We ran HSE06 on a Sr-on-Hf substitution in baddeleyite-type hafnia (net spin moment: 1 μB for charge -1, 0 μB for charge -2) (remark: one charge is never the lowest (negative U); such barriers missed their lab check, and real ones can be far lower) and found that its classical electron-capture energy barrier from the crossing of the configuration-coordinate curves, initial charge -1 is 1.09 eV.

When interstitial Fe in α-quartz SiO2 in P3221 (net spin 3 μB at charge +1 and 4 μB at charge 0, in a metastable form at charge 0) is calculated with DD-r²SCAN (remark: from an extrapolated curve; such barriers missed their lab check, and real ones can be far lower), the classical electron-capture energy barrier from the crossing of the configuration-coordinate curves, initial charge +1 is 0.09 eV.

When a vacant Si site in β-silicon carbide (total magnetic moment 2 μB for q = 0 and 3 μB for q = -1, metastable configuration at q = 0) is calculated with HSE06 (remark: may be a broken-symmetry spin state; such barriers missed their lab check, and real ones can be far lower), the classical electron-capture energy barrier from the crossing of the configuration-coordinate curves, initial charge 0 is 0.50 eV, the Marcus electron-capture barrier, q = 0 is 0.49 eV, the classical hole-capture energy barrier from the crossing of the configuration-coordinate curves, initial charge -1 is 1.39 eV and the Marcus barrier for hole capture in charge state -1 is 1.31 eV.

We ran HSE06 on interstitial C in beta-Si3N4 in P63/m (net spin 1 μB at charge -1 and 0 μB at charge -2, in a metastable form at charge -2) (remark: one vibration describes it poorly; from an extrapolated curve; such barriers missed their lab check, and real ones can be far lower) and found that its classical hole-capture energy barrier from the crossing of the configuration-coordinate curves, initial charge -2 is 1.57 eV.

We ran r²SCAN on a Ru-on-Al substitution in corundum (aluminum oxide) (net spin moment: 1 μB for charge -4, 0 μB for charge -5) (remark: one charge is never the lowest (negative U); an unsure charge correction; such barriers missed their lab check, and real ones can be far lower) and found that its classical electron-capture energy barrier from the crossing of the configuration-coordinate curves, initial charge -4 is 0.16 eV and its Marcus electron-capture barrier, q = -4 is 0.16 eV.

We ran HISS on a Mn interstitial in zinc-blende Si0.5Ge0.5 (alloy with ordered site occupancy, spin-only moment 5 μ_B at charge state +2, 4 μ_B at charge state +1) (remark: the carrier changes its orbital on the way; from an extrapolated curve; such barriers missed their lab check, and real ones can be far lower) and found that its classical electron-capture energy barrier from the crossing of the configuration-coordinate curves, initial charge +2 is 0.99 eV.

When a Mo interstitial in gallium(III) nitride (GaN) (total magnetic moment 2 μB for q = +4 and 3 μB for q = +3, metastable configuration at q = +4) is calculated with HISS (remark: an unsure charge correction; the carrier changes its orbital on the way; from an extrapolated curve; such barriers missed their lab check, and real ones can be far lower), the classical hole-capture energy barrier from the crossing of the configuration-coordinate curves, initial charge +3 is 0.04 eV.

We ran DD-r²SCAN on a vacancy of Ga in beta-Ga2O3 in C2/m (on the Ga site with 4 O neighbours at a mean 1.84 Å, net spin 1 μB at charge -2 and 0 μB at charge -3, in a metastable form at charge -3) (remark: one charge is never the lowest (negative U); an unsure charge correction; such barriers missed their lab check, and real ones can be far lower) and found that its classical electron-capture energy barrier from the crossing of the configuration-coordinate curves, initial charge -2 is 0.17 eV and its Marcus electron-capture barrier, q = -2 is 0.17 eV.

We ran HSE06 on a P-on-Si substitution in hafnium orthosilicate (HfSiO4) in No. 141 (net spin moment: 0 μB for charge +1, 1 μB for charge 0) (remark: one charge is never the lowest (negative U); the carrier changes its orbital on the way; such barriers missed their lab check, and real ones can be far lower) and found that its classical hole-capture energy barrier from the crossing of the configuration-coordinate curves, initial charge 0 is 1.86 eV.

We ran HSE06 on a Rh-on-Zr substitution in baddeleyite (zirconium dioxide) (net spin moment: 0 μB for charge -1, 1 μB for charge -2) (remark: one charge is never the lowest (negative U); the host also self-traps holes; such barriers missed their lab check, and real ones can be far lower) and found that its classical hole-capture energy barrier from the crossing of the configuration-coordinate curves, initial charge -2 is 1.78 eV and its Marcus barrier for hole capture in charge state -2 is 1.44 eV.

We ran r²SCAN on a N-on-O substitution in IGZO (InGaZnO4) in No. 10 (ordered cation arrangement, at the O site with 2 Ga and 2 Zn nearest neighbours, mean distance 1.99 Å, net magnetization 2 μB in charge state +1 and 1 μB in charge state 0, metastable structure in charge state 0) (remark: one charge is never the lowest (negative U); such barriers missed their lab check, and real ones can be far lower) and found that its classical electron-capture energy barrier from the crossing of the configuration-coordinate curves, initial charge +1 is 0.38 eV.

When a complex of substitutional Ag and a H interstitial in silicon (Si) (net spin moment: 2 μB for charge 0, 1 μB for charge -1) is calculated with DD-r²SCAN (remark: the spin is unsure; from an extrapolated curve; such barriers missed their lab check, and real ones can be far lower), the classical electron-capture energy barrier from the crossing of the configuration-coordinate curves, initial charge 0 is 0.19 eV and the classical hole-capture energy barrier from the crossing of the configuration-coordinate curves, initial charge -1 is 0.93 eV.

We ran HSE06 on a N antisite on the Al site in aluminum nitride (AlN) (total magnetic moment 1 μB for q = -3 and 0 μB for q = -4, metastable configuration at q = -3) (remark: an unsure charge correction; one vibration describes it poorly; such barriers missed their lab check, and real ones can be far lower) and found that its classical electron-capture energy barrier from the crossing of the configuration-coordinate curves, initial charge -3 is 0.29 eV and its Marcus electron-capture barrier, q = -3 is 0.14 eV.

When an Al-on-La substitution in hexagonal lanthana in No. 164 (net spin moment: 1 μB for charge +1, 0 μB for charge 0) is calculated with HISS (remark: the host also self-traps holes; from an extrapolated curve; such barriers missed their lab check, and real ones can be far lower), the classical hole-capture energy barrier from the crossing of the configuration-coordinate curves, initial charge 0 is 0.00 eV.